DFT results

the Mo4V(001) surface (C2/m, #12) (10.7 Å thin film) was studied in rMGGAC, where its theoretical band gap equals 0.00 eV.